Simulation summary

ZrAs2 (Pnma), holes by r²SCAN with spin–orbit coupling (remark: The undoped crystal's own electrons and holes change the coefficient by 10 μV/K or more up to 10²⁰ per cm³ at 300 K, up to 10²¹ at 600 K and up to 10²¹ at 900 K, and the second set's often at heavier doping and lower temperature too. Those values, of which some even have their sign reversed, hang on the overlap, and on giving electrons and holes the same relaxation time. r2SCAN can close a real gap. HSE06 gives these bands no gap) → peak relaxation-time-normalized power factor at 300 K 3.3 ×10¹⁰ W/(m K² s), peak relaxation-time-normalized power factor at 600 K 6.6 ×10¹⁰ W/(m K² s), peak relaxation-time-normalized power factor at 900 K 8.2 ×10¹⁰ W/(m K² s)
As₂S₃O₁₂ (No. 14) by r²SCAN+rVV10 and r²SCAN → frequency of the strongest IR mode 809 cm^-1, absolute infrared intensity of the most intense band 2994 km/mol, summed IR intensity ΣI_IR 12263 km/mol, maximum polar-mode LO frequency ω_LO 1397 cm^-1
fergusonite YNbO₄ (No. 15), holes by r²SCAN with spin–orbit coupling → maximum PF/τ at 300 K with a Seebeck coefficient of at least 100 μV/K in magnitude 9.8 ×10¹⁰ W/(m K² s)
Ag2HgGeSe3S (Cm) by HSE06 with spin–orbit coupling → intrinsic S at 600 K -473 μV K⁻¹, intrinsic S at 900 K -325 μV K⁻¹
TaVO₄ (No. 14) by HSE06 → high-frequency dielectric constant 5.10, refractive index 2.26, Δn 0.098, sub-gap reflectivity R 0.149, electronic polarisability 9.21 Å³ per formula unit
Na3Ce2(CO3)4F (P63/mmc) by r²SCAN+U (remark: has imaginary modes; without LO-TO splitting) → highest phonon wavenumber at q = 0 (without LO–TO splitting) 1494 cm^-1
AgBiSeS (P63mc) by HSE06 with spin–orbit coupling → intrinsic electron or hole concentration at 600 K 2.7e+16 per cm³, intrinsic electron or hole concentration at 900 K 8.4e+17 per cm³
FeSO₃ (No. 148) by r²SCAN+U → rms atomic displacement of iron per Cartesian direction at 0 K 0.046 Å, rms atomic displacement of sulfur per Cartesian direction at 0 K 0.045 Å, rms atomic displacement of oxygen per Cartesian direction at 0 K 0.061 Å
Bi₅Ga₃Cl₁₂ (No. 167) by r²SCAN+rVV10 → phonon cut-off frequency ν_max 392 cm^-1, highest LO phonon frequency at Γ 392 cm^-1, mean vibrational frequency 143 cm^-1, first-moment Debye temperature 275 K, largest gap in the phonon spectrum 168 cm^-1, ZPE 26.7 meV per atom
RuAsO₄ (No. 109), at 600 K by r²SCAN → 50% thermal conductivity accumulation frequency at 100 nm grain size 114 cm^-1, 90% thermal conductivity accumulation frequency at 100 nm grain size 327 cm^-1
LaBiS (P4/nmm) by r²SCAN → superconducting critical temperature T_c at μ* = 0.10 0.00 K, superconducting critical temperature T_c at μ* = 0.16 0.00 K
CaIrO3 (Cmcm) by r²SCAN → modulus of the Ir atomic spin moment with SO coupling 0.36 Bohr magnetons